1. trigonal V₂C (vanadium hemicarbide) (space group P3̄m1): r2SCAN+D4 shear modulus μ 97 GPa, E-modulus 257 GPa
2. MgCd2Se3 (space group Imm2): r²SCAN shear modulus μ 16 GPa, E-modulus 43 GPa
3. Ca2Al2O5 (space group Ima2): r²SCAN shear modulus μ 85 GPa, E-modulus 217 GPa
4. BiCdO3 (space group R3): r²SCAN shear modulus μ 38 GPa, E-modulus 104 GPa
5. rhombohedral HgIn₂Se₃ (space group R3m): r2SCAN+rVV10 shear modulus μ 11 GPa, E-modulus 30 GPa
6. monoclinic LaAg₁₀Zn₂ (space group C2/m): r²SCAN shear modulus μ 25 GPa, E-modulus 68 GPa
7. MnP-type IrSi (space group Pnma): r²SCAN shear modulus μ 96 GPa, E-modulus 252 GPa
8. tetragonal CaZnBi₂ (space group I4/mmm): r²SCAN shear modulus μ 19 GPa, E-modulus 48 GPa
9. monoclinic BiSb₃O₉ (space group P2₁/m): r2SCAN+rVV10 shear modulus μ 85 GPa, E-modulus 214 GPa
10. orthorhombic Mg₆GaGe₂ (space group Immm): PBEsol shear modulus μ 35 GPa, E-modulus 85 GPa
11. orthorhombic Y₂AuSi₃ (space group Fddd): r²SCAN shear modulus μ 67 GPa, E-modulus 167 GPa
12. monoclinic PdPtSi₂ (space group P2₁/m): r²SCAN shear modulus μ 76 GPa, E-modulus 199 GPa
13. Gd3In5O12 (space group Ia-3d): r²SCAN shear modulus μ 57 GPa, E-modulus 150 GPa
14. tetragonal MgSn (space group P4/mmm): r²SCAN shear modulus μ 11 GPa, E-modulus 31 GPa
15. orthorhombic YMg₄Pd (space group Pmma): r²SCAN shear modulus μ 28 GPa, E-modulus 71 GPa
16. Gd2HgO4 (space group C2/m): r²SCAN shear modulus μ 49 GPa, E-modulus 128 GPa
17. monoclinic HgIn₄Te₃ (space group C2/m): r²SCAN shear modulus μ 10 GPa, E-modulus 26 GPa
18. tetragonal Gd₄SiS₃ (space group I4/mmm): r²SCAN shear modulus μ 56 GPa, E-modulus 138 GPa
19. Ba5CdAl5 (space group P-6m2): r²SCAN shear modulus μ 16 GPa, E-modulus 41 GPa
20. rhombohedral YCr(BO₃)₂ (space group R3̄): r2SCAN+U shear modulus μ 78 GPa, E-modulus 205 GPa
21. HfZr2N4 (space group Pnma): r²SCAN shear modulus μ 131 GPa, E-modulus 332 GPa
22. tetragonal Y₅GeS₄ (space group I4/m): r²SCAN shear modulus μ 56 GPa, E-modulus 140 GPa
23. cubic NiCr₂Te₄ (space group Fd3̄m): r²SCAN shear modulus μ 20 GPa, E-modulus 54 GPa
24. cubic Pb₇SnTe₈ (space group Fm3̄m): r2SCAN+rVV10 shear modulus μ 28 GPa, E-modulus 70 GPa